| formula | symmetry | case | theory | remark | result | experiment |
|---|---|---|---|---|---|---|
| Rh2V5Ta | P-4m2 | Mn_Ta, 1 in 4 | DFT-r2SCAN | doubtful | density of states within about 0.4 eV of the Fermi level 0.892 states/eV per atom; spin polarisation near the Fermi level 0.63 %; net spin moment of the cell 1.475 μB; largest spin moment on one atom 2.783 μB | - |
| SnTi2Ba3O9 | P-3m1 | neutral O_i, 30-atom cell | DFT-HSE06 | - | computed widest gap near the Fermi level 4.017 eV; computed gap between filled and empty levels 4.017 eV | - |
| Pd6VTa | P4/mmm | Mo_V, 1 in 4 | HSEsol | - | density of states within about 0.4 eV of the Fermi level 0.262 states/eV per atom; net spin moment of the cell 9.994 μB; largest spin moment on one atom 2.411 μB | - |
| ZnRh2La2 | C2/c | - | PET-OMAD-S (machine-learned potential) | - | energy of formation -0.7 eV/atom | - |
| RuTiO3(110) surface | P21/m | 10.8 Å film | DFT-r2SCAN | - | electron affinity 4.3 eV | - |
| Hg3STe2 | Imm2 | - | DFT-HSE06 | - | computed band gap 0.0 eV | - |
| SnSi5C6 | C222 | P_C (next to 4 Si), 1 in 12 | DFT-r2SCAN | doubtful | substitution energy 2.1 eV | - |
| Ni9Pt2Mn | - | (0001) surface slab, about 12 Å thick ({111} on the underlying cubic axes), with Fe for the outermost Ni | PBEsol+DMFT | - | largest lasting moment of a d shell in the paramagnet 3.622 μB; largest instantaneous moment of a d shell 3.763 μB | - |
| L12 InAg3(111) surface | - | 9.6 Å film | rSCAN | doubtful: it includes the strain energy of another functional's geometry | surface energy 0.7 J/m2 | - |
| Ga5Co2La | Immm | - | DFT (LDA) | - | density of states within about 0.2 eV of the Fermi level 0.534 states/eV per atom | - |
| RhPdBaGe2 | I-4m2 | Ag_Pd, 1 in 5 | PET-MAD-S 1.6 (machine-learned potential) | - | substitution energy 1.5 eV | - |
| MoNbTi2C4 | R-3m | - | DFT-PBEsol | - | lowest optical phonon at the zone centre (negative if imaginary) 122.5 cm⁻¹ | - |
| wurtzite MgTe | - | Li_Mg, 25% Li | DFT-PBEsol | doubtful | net spin moment of the cell 0.438 μB; largest spin moment on one atom 0.179 μB | - |
| Ga2MnO4 | C2/m | - | DFT-PBEsol | not the ground state | largest spin moment on one atom 4.253 μB | Ga2MnO4 (spinel, Fd-3m): ordered moment = 3.6 μB (for Mn, Mn2+ on tetrahedral A sites, neutron diffraction) |
| Ga6PAs5 | C2 | - | PBEsol+D3(BJ) | - | mean electron mass 0.04 m_e | - |
| CoRuCaSi2 | I-4m2 | Pt_Co, 1 in 5 | r2SCAN+rVV10 | - | density of states within about 0.4 eV of the Fermi level 0.439 states/eV per atom | - |